Co_2 cluster adsorbed on Ru(0001), lowest total energy among the structures sampled, no cluster-surface reaction by RPBE (remark: the same calculation in r2SCAN+rVV10 missed its lab check) -> E_b = [n E_adatom/slab − E_cluster/slab − (n − 1) E_slab]/n 0.06 eV, energy to remove one atom from the cluster as an isolated adatom 0.13 eV, E/atom above the bulk metal 0.75 eV, E_b = (E_slab + n E_atom − E_cluster/slab)/n 3.60 eV
Pd_6 cluster adsorbed on W(110), lowest total energy among the structures sampled, no cluster-surface reaction by RPBE (remark: the same calculation in r2SCAN+rVV10 missed its lab check) -> E_b = [n E_adatom/slab − E_cluster/slab − (n − 1) E_slab]/n 0.05 eV, energy to remove one atom from the cluster as an isolated adatom 0.06 eV, E_b = (E_slab + n E_atom − E_cluster/slab)/n 4.02 eV, reaction energy for dissociation into adsorbed fragments of 4 and 2 atoms 0.12 eV, reaction energy for dissociation into adsorbed fragments of 3 and 3 atoms 0.13 eV
Ag_2 cluster on uncovered β-Si3N4(0001), lowest total energy among the structures sampled, no cluster-surface reaction by PBEsol (remark: the same calculation in r2SCAN+rVV10 missed its lab check; the surface is metastable, as it has a lower form; the flat form isn't level) -> E_b = [n E_adatom/slab − E_cluster/slab − (n − 1) E_slab]/n 0.15 eV, energy to remove one atom from the cluster as an isolated adatom 0.30 eV, E/atom above the bulk metal 0.51 eV, E_b = (E_slab + n E_atom − E_cluster/slab)/n 2.57 eV
Ir_3 cluster adsorbed on Cu(111), lowest total energy among the structures sampled, no cluster-surface reaction by PBEsol (remark: the same calculation in r2SCAN+rVV10 missed its lab check) -> E_b = [n E_adatom/slab − E_cluster/slab − (n − 1) E_slab]/n 1.16 eV, energy to remove one atom from the cluster as an isolated adatom 1.93 eV, E/atom above the bulk metal 2.32 eV, E_b = (E_slab + n E_atom − E_cluster/slab)/n 6.06 eV
supported Sb_3 cluster on bare TiN(111), Ti-terminated, lowest total energy among the structures sampled, no cluster-surface reaction by r²SCAN+rVV10 (remark: this method missed its lab check; the slab's magnetism may be an artefact) -> E_b = [n E_adatom/slab − E_cluster/slab − (n − 1) E_slab]/n 0.02 eV, energy to remove one atom from the cluster as an isolated adatom 0.06 eV, E_b = (E_slab + n E_atom − E_cluster/slab)/n 4.85 eV
Ir_2 on single-layer MoTe2, lowest total energy among the structures sampled, no cluster-surface reaction by HSE06+D3(BJ)//r²SCAN+rVV10 (remark: the same calculation in r2SCAN+rVV10 missed its lab check; rests on an intact structure that is metastable against reacting with the surface) -> E_b = [n E_adatom/slab − E_cluster/slab − (n − 1) E_slab]/n 0.12 eV, energy to remove one atom from the cluster as an isolated adatom 0.25 eV, E_b = (E_slab + n E_atom − E_cluster/slab)/n 3.54 eV
Cu4/H-Si(111), with one H on every top Si atom, lowest total energy among the structures sampled, no cluster-surface reaction by PBEsol (remark: the same calculation in r2SCAN+rVV10 missed its lab check; an atom lies within the surface; includes the cost of raising sunken adatoms to the surface; rests on an intact structure that is metastable against reacting with the surface) -> E_b = [n E_adatom/slab − E_cluster/slab − (n − 1) E_slab]/n 0.12 eV, energy to remove one atom from the cluster as an isolated adatom 0.70 eV
2-atom W nucleus on a substrate-free MoS2 monolayer with one S vacancy for every 16 top S sites, lowest total energy among the structures sampled, no cluster-surface reaction by HSE06+D3(BJ)//r²SCAN+rVV10 (remark: the same calculation in r2SCAN+rVV10 missed its lab check; each separated part has a vacancy of its own; rests on an intact structure that is metastable against reacting with the surface; the program warned about an electronic state; the flat form isn't level) -> E_b = [n E_adatom/slab − E_cluster/slab − (n − 1) E_slab]/n -0.05 eV, energy to remove one atom from the cluster as an isolated adatom -0.11 eV
a 6-atom Mg cluster on bare α-Al2O3(0001), lowest form found, unreacted with the surface by PBEsol (remark: the same calculation in r2SCAN+rVV10 missed its lab check; the flat form isn't level) -> E_b = [n E_adatom/slab − E_cluster/slab − (n − 1) E_slab]/n 0.38 eV, energy to remove one atom from the cluster as an isolated adatom 0.25 eV, E/atom above the bulk metal 0.04 eV, E_b = (E_slab + n E_atom − E_cluster/slab)/n 1.67 eV, reaction energy for dissociation into adsorbed fragments of 4 and 2 atoms 1.03 eV, reaction energy for dissociation into adsorbed fragments of 3 and 3 atoms -0.24 eV
1T-HfS2-monolayer-supported Ti6 cluster, lowest total energy among the structures sampled, no cluster-surface reaction by PBEsol (remark: the same calculation in r2SCAN+rVV10 missed its lab check; its magnetic state differs between methods) -> E_b = [n E_adatom/slab − E_cluster/slab − (n − 1) E_slab]/n -0.14 eV, energy to remove one atom from the cluster as an isolated adatom -0.10 eV, E/atom above the bulk metal 0.63 eV, E_b = (E_slab + n E_atom − E_cluster/slab)/n 5.19 eV, reaction energy for dissociation into adsorbed fragments of 4 and 2 atoms 0.50 eV, reaction energy for dissociation into adsorbed fragments of 3 and 3 atoms -0.52 eV
Rh_5/SiO2(101) (α-cristobalite, 2.4 OSiMe3 nm⁻², 2.4 OH nm⁻²), lowest total energy among the structures sampled, no cluster-surface reaction by PBEsol (remark: the same calculation in r2SCAN+rVV10 missed its lab check; an atom lies within the surface; may include a change of the surface itself; rests on an intact structure that is metastable against reacting with the surface) -> E_b = [n E_adatom/slab − E_cluster/slab − (n − 1) E_slab]/n 1.35 eV, energy to remove one atom from the cluster as an isolated adatom 1.87 eV
a 2-atom Au cluster on bare cubic TaN(100), distorted, lowest form found, unreacted with the surface by r²SCAN+rVV10 (remark: this method missed its lab check; the slab's magnetism may be an artefact; a cluster changed between flat and heaped in this method; the heaped form may be barely stable, or a saddle; a soft, vacancy-free slab, unlike the real crystal) -> E_b = [n E_adatom/slab − E_cluster/slab − (n − 1) E_slab]/n 0.12 eV, energy to remove one atom from the cluster as an isolated adatom 0.24 eV, E/atom above the bulk metal 0.43 eV, E_b = (E_slab + n E_atom − E_cluster/slab)/n 3.39 eV